- C vacancy near the nitrided SiO2/4H-SiC interfaces on both polar faces, 5.8 Å into the 4H-SiC from interface 2, the C face, (000-1), of 4H-SiC against nitrided SiO2, at a site bonded to 4 Si: DFT-r2SCAN (remark: one site in one model; the same calculation in HSE06 missed its lab check) effective correlation energy U (charge +1) 0.25 eV, effective correlation energy U (charge 0) 0.94 eV, effective correlation energy U (charge -1) 0.04 eV
- amorphous In-Zn-O with In:Zn = 2:1, O atom (bonded to 3 In; 1.93 Å from the defect) at interstitial H (charge -1; as a hydroxyl; nearest metals Zn at 2.4 Å, Zn at 2.5 Å, In at 2.7 Å, In at 2.8 Å and In at 3.0 Å): LAK on r2SCAN geometries (remark: such values missed their lab check; a learned potential made the glass; metals trap two of the electrons, and in HSE06 such forms are almost never as stable as charge +1; includes a lasting rearrangement of the glass) quadrupole coupling C_Q of ¹⁷O 3.04 MHz
- amorphous 4:1:1 indium-gallium-zinc oxide, In atom (with a share of the trapped electrons; neighbours O at 2.17, 2.20, 2.23 and 2.37 Å; nearest metal In at 2.81 Å; 2.63 Å from the defect) at interstitial H (charge -1; as a hydroxyl; nearest metals In at 2.6 Å, In at 2.6 Å, In at 2.7 Å, Ga at 3.1 Å and In at 3.1 Å): HSE06 ΔSCF on r2SCAN geometries (remark: not checked against measurements; a learned potential made the glass; metals trap two of the electrons, and in HSE06 such forms are almost never as stable as charge +1; includes a lasting rearrangement of the glass; without the cell's charged background, about 0.2 eV higher per unit of positive charge) core-level In 3d binding-energy shift (relative to its element's mean in the defect-free film) 0.43 eV
- N on O's site with added H near the interface of amorphous Al2O3 on amorphous In3GaZn2O8, 6.9 Å into the amorphous In3GaZn2O8 from interface 1: HISS (remark: one site in one model; shallow levels aren't counted; includes a wider rearrangement of the stack; a more oxidized form may be more stable; its depth differs with its charge) stable charge with the Fermi level at the VBM of amorphous In3GaZn2O8 6 e, stable charge with the Fermi level at the CBM of amorphous In3GaZn2O8 0.00 e
- Cu(111) (clean surface), F atom (bonded to P; one of 3 alike) of intact adsorbed PF3, at a coverage of 1.14/nm²: r2SCAN ΔSCF on r2SCAN+rVV10 geometries (remark: its lab check passed, but had no case like this) core-level F 1s binding energy (from the Fermi level, calibrated to one measured line) 687.16 eV
- CoCp2 adsorbed on chlorinated monoclinic HfO2(-111), with 2.3 terminal Cl and 6.9 bridging Cl per nm², not dissociated, surface concentration 0.76E14 cm-2: r2SCAN+rVV10 (remark: the gap nearly closes, so it's sensitive to the cell and method) net Bader charge on the adsorbate 0.39 e, vacuum level shift on adsorption -1.47 eV, magnitude of the adsorbate's Hirshfeld spin moment 0.56 μB
- ordered Hf0.5Zr0.5O2 (Pc, #7), La_Hf–H_i pair, -2 charge state, polar o-phase, Hf and Zr ordered on alternate (001) planes: DFT-r2SCAN Bader charge of O (mean over 2 atoms 3.1 Å from the defect's centre) -1.35 e, Bader charge of O (mean over 3 atoms 3.3 Å from the defect's centre) -1.33 e, Bader charge of O (one atom 3.4 Å from the defect's centre) -1.35 e, Bader charge of O (one atom 3.5 Å from the defect's centre) -1.35 e, Bader charge of O (one atom 4.3 Å from the defect's centre) -1.30 e
- amorphous 2:1:2 indium-gallium-zinc oxide, Zn atom (bonded to 4 O; 2.98 Å from the defect) at interstitial H (charge +1; as a hydroxyl; nearest metals In at 2.5 Å, In at 2.5 Å, In at 2.7 Å, Zn at 3.0 Å and In at 3.3 Å): HSE06 on r2SCAN geometries (remark: such values missed their lab check; a learned potential made the glass) quadrupole coupling C_Q of ⁶⁷Zn 24.7 MHz
- amorphous sp²-bonded BN, reaction B-N + H2S → B-SH + H-N of one molecule with one B-N bond, at one 1.41 Å bond picked for a low transition state, with the attacked B bonded to 3 N, and the leaving N to 3 B at angles of 112° and 123° to the bond, in the product: r2SCAN+rVV10 (remark: the glass is a bond-switching model; other bonds change too; the attacked bond doesn't fully break) distance from the attacked B to the leaving N 1.52 Å, distance from the attacked B to the molecule's S 2.08 Å, distance from the molecule's S to the transferred H 2.49 Å, distance from the leaving N to the transferred H 1.02 Å
- LaF3(0001), ligand transfer F* + AlCl(CH3)2 → CH3* + AlFCl(CH3), which hands CH3 to a top La atom (originally bonded to 9 F; already with 2 CH3 in place of as many F), 1.33 nm² cell: r2SCAN+rVV10 (remark: not checked against measurements; the ligand ends on another atom) reaction energy (from the separated reactants to the separated products) 1.02 eV, desorption energy of the gaseous product 2.01 eV
- Ni2Si (Pnma, #62), Mg_Si defect, chemical-potential range limited by precipitation of the pure elements or by vacancies forming spontaneously, without other compounds as competing phases: PBEsol on r2SCAN geometries (remark: not checked against measurements) solution energy (Ni-rich, Mg from bulk Mg) -0.52 eV, solution energy (Si-rich, Mg from bulk Mg) 1.35 eV
- transition state of the gas-phase ligand exchange Ta(N(CH3)2)5 + Si2H6 → TaH(N(CH3)2)4 + CH3N(CH3)SiH2SiH3, singlet PES: ωB97X-D3(BJ) Si-N distance (forming bond) 1.96 Å, Si-N Mayer bond order (forming bond) 0.61
- Ge(111):H with one H on every top-layer Ge atom, plus 9.6 adsorbed H per nm², removal of one surface atom as GeH3(g), cell area 1.25 nm²: rev-vdW-DF2//r2SCAN+rVV10 (remark: not checked against measurements; a rebuilt layer, which a real surface needn't reach; an upper bound) removal energy (at the easiest site found, with any ligands taken from the surface) 2.72 eV
- LaAlO3 glass, reaction Al-O + H2O → Al-OH + H-O of one molecule with one Al-O bond, for cleavage of one typical Al–O bond of length 1.78 Å, Al center bound to 4 O, departing O bound to 2 Al and 1 La, angles at O of 114° and 122° to the bond: r2SCAN+rVV10 (remark: this method missed its lab check on reaction energies; a learned potential made the glass; other bonds change too; the search is unsure in glasses with a metal) free energy of reaction (each gas at 1 bar, 25 °C) 0.49 eV, free energy of reaction (each gas at 1 bar, 400 °C) 1.13 eV, free energy of reaction (each gas at 1 bar, 900 °C) 1.95 eV
- surface reaction cyclo[CCCHCHCHCH](a) → CCHCHCHCHC(a) on the Pt(111) facet: rev-vdW-DF2 (remark: this method missed its lab check) activation barrier from the adsorbed reactant 1.32 eV
- GaAs, Si_As–Li_i pair, charge state 0, C_3v symmetry: DFT-r2SCAN bond length Li-Si (at the defect, 64-site cell, one k-point) 2.475 Å, mean distance from Si to 4 Ga neighbours (for the defect's Si, 64-site cell, one k-point) 2.402 Å, net spin moment 0 μB
- sapphire (Al2O3), C_O defect, N↑ − N↓ equivalent to 2 μB at q = 0 and 1 μB at q = -1: DFT-r2SCAN (remark: such energies were too low in their lab check) vertical emission energy if radiative (electron capture at charge 0) 2.73 eV, vertical photoionization energy (electron release from charge -1) 5.50 eV, vertical emission energy if radiative (hole capture at charge -1) 1.66 eV, vertical photoionization energy (hole release from charge 0) 4.42 eV
- the gas-phase dissociative ionization e⁻ + HfCl3(NMe2) → HfCl3 + NMe2⁺ (rearranged) + 2 e⁻: r2SCAN-D4//ωB97X-D3(BJ) (remark: not checked against measurements) thermochemical threshold energy at 0 K 10.02 eV
- interstitial H near the Si3N4/Si(001) interface, depth of 1.5 Å in amorphous Si3N4 from interface 2, 1 N neighbor(s) in charge state +1, 1 Si neighbor(s) in charge state -1: DFT-HSE06 (remark: one site in one model; a metastable level; the H stays a proton, with its electrons on the stack's own atoms; its depth differs with its charge; this method missed its lab check) transition level above valence band of Si (0/-1) 0.68 eV, transition level below conduction band of Si (0/-1) 0.44 eV, transition level above valence band of amorphous Si3N4 (0/-1) 2.15 eV, transition level below conduction band of amorphous Si3N4 (0/-1) 2.30 eV
- β-Si3N4(0001) with 6.0 NH2 and 6.0 NH per nm², band of the wag of NH2 bonded to N (one mode per cell) at the reacting site after the step N-MoF5* + N2H4 → N-MoF4(NHNH2)* + HF (earlier: MoF6 binds at N-H and loses F as HF; one surface proton had also moved), 1.5 nm² cell: r2SCAN+rVV10 (remark: such values missed their lab check in r2SCAN+rVV10; the product may have lower forms) harmonic wavenumber 874 cm-1, harmonic wavenumber with D in place of H 701 cm-1
- first intermediate in the aqueous oxidation of the Si-Sn bond of SiH3-SnH3 (a cluster model of SiGeSn) by HO2⁻, 3 further explicit waters, etchant at 1 mol/L, multistep oxidation; at this point: adduct: ωB97M-V/SMD//B3LYP-D4 Si-Sn Wiberg bond order (bond to the leaving group) 0.89, intrinsic atomic orbital charge on the central Si 0.49 e, intrinsic atomic orbital charge on the leaving Sn 0.40 e, Si-O Wiberg bond order (new bond) 0.34
- SiO2(101) (α-cristobalite, 4.9 single silanols/nm²), band of the Hf-N stretch of NH bonded to Hf and N (mixed with the motion of the slab's own bonds; one mode per cell) at the reacting site after the step O-HfCl3* + Me2NNH2 → O-HfCl2(NHNMe2)* + HCl (earlier: HfCl4 binds at O-H and loses Cl as HCl), simulation cell of 1.6 nm²: DFT-PBEsol (remark: the product may have lower forms) mean length of the stretching bonds 1.996 Å
- aqueous etch step in which HF2⁻ breaks the Si-O bond of the Ti-silicate cluster SiF3-OTi(OH)3, plus 3 explicit H2O, etchant conc. 1 M, proceeding associatively: LC-ωPBE-D3(BJ)/SMD//B3LYP-D4 (remark: this method missed its lab check; the metal has fewer neighbors than in many solids, so may react far more easily than its film; the metal may hold too few waters; forms with a further bridge, which can be much lower, were left out) Gibbs energy barrier at 25 °C (largest rise from the reactants or any minimum reached first) 57.0 kJ/mol, log10 of the Eyring rate per bond in s⁻¹ (25 °C, 1 mol/L of etchant) 2.8
- AlN, Ti_Al defect, N↑ − N↓ equivalent to 0 μB at q = +1 and 1 μB at q = 0: HISS (remark: such barriers missed their lab check, and real ones can be far lower) Marcus capture barrier (electron capture at charge +1) 1.02 eV, classical capture barrier from the configuration-coordinate curves (hole capture at charge 0) 2.21 eV, Marcus capture barrier (hole capture at charge 0) 1.92 eV
- m-ZrO2, Cl_O–Ga_Zr pair, charge -1, spin 1/2, on the O site with 3 Zr at a mean 2.09 Å, about C1 symmetry, nucleus: Zr with 7 O at 2.05 to 2.30 Å, 3.29 Å from the atom with the most spin: PBEsol on HSE06 geometries (remark: hardly checked against measurements for such a metal; this charge is never the stable one; much of the isotropic part may be the PAW potential's error; the isotropic part is numerically unsure by about 3 MHz; the orbital term is left out, and may be large; the isotropic part lacks core polarization) isotropic ⁹¹Zr hyperfine coupling a 7.02 MHz
- solid Hf(C9H20N3)2Cl2 (C9H20N3 has SMILES CCN=C([N-]C(C)(C)C)N(C)C), molecular crystal, space group P21/c, 4 formula units per primitive cell, hypothetical packing copied from the Zr analogue, an ordered model of a disordered crystal: rev-vdW-DF2 mean Hf-Cl bond length 2.442 Å, mean Hf-N bond length 2.194 Å, shortest intermolecular H-H contact 2.09 Å, shortest intermolecular C-C contact 3.29 Å, shortest intermolecular C-H contact 2.77 Å
- gaseous Mo(CO)3, name: tricarbonylmolybdenum: B2GP-PLYP-D3(BJ)//ωB97X-D3(BJ) (remark: this method's mean absolute error is over its lab check's limit) adiabatic electron affinity 1.33 eV
- aqueous cleavage of the Ge-N bond of Ge(OH)3-NHGeH3 (a cluster model of germanium oxynitride) by H2O2 (keeping its O-O bond), plus 3 explicit H2O, etchant conc. 1 M, proceeding associatively: r2SCAN-D4/SMD//B3LYP-D4 (remark: this method missed its lab check) Gibbs energy barrier at 25 °C (largest rise from the reactants or any minimum reached first) 40.3 kJ/mol, log10 of the Eyring rate per bond in s⁻¹ (25 °C, 1 mol/L of etchant) 5.7
- MgO, Ga_Mg–N_O pair, charge -1, spin 1/2, about C4v symmetry, nucleus: Mg with 6 O at 1.97 to 2.12 Å, 4.46 Å from the atom with the most spin: DFT-HSE06 (remark: this charge is never the stable one; the isotropic part lacks core polarization) isotropic ²⁵Mg hyperfine coupling a -9.63 MHz, axial ²⁵Mg hyperfine coupling b (A∥ = a + 2b) -0.42 MHz
- amorphous Ga-Zn-O with Ga:Zn = 5:1, Ga atom (neighbours O at 1.83, 1.83, 1.87 and 1.90 Å; nearest metal Ga at 2.89 Å; 3.46 Å from the defect) at interstitial H (charge +1; as a hydroxyl; nearest metals Ga at 2.3 Å, Ga at 2.4 Å, Ga at 2.6 Å, Zn at 2.6 Å and Ga at 3.1 Å): LAK ΔSCF on r2SCAN geometries (remark: not checked against measurements; a learned potential made the glass; without the cell's charged background, about 0.2 eV higher per unit of positive charge) core-level Ga 2p binding-energy shift (relative to its element's mean in the defect-free film) 0.68 eV
- Zr(CH3O)(CH3)(ads) → Zr(CH3)(ads) + CH3O(ads) on ZrSi2(021) (Si termination, axis order c < a < b): harmonic transition-state theory on RPBE//rev-vdW-DF2 (remark: the barrier may be too low, as DFT didn't follow the whole path) log10 of the forward rate constant in s⁻¹ (200 °C) 4.9, log10 of the forward rate constant in s⁻¹ (300 °C) 6.3, log10 of the forward rate constant in s⁻¹ (400 °C) 7.3, log10 of the backward rate constant in s⁻¹ (300 °C, per site at unit coverages) 7.2
- wurtzite-structure GaN containing 16.7 at.% calcium and 16.7 at.% tin relative to total cations, zero pressure, single Ga32Ca8Sn8N48 SQS realization, lowest switching path found with all atoms free to move independently, 48 f.u.: HSE06 on r2SCAN+rVV10 geometries calculated band gap (at the transition state) 1.7 eV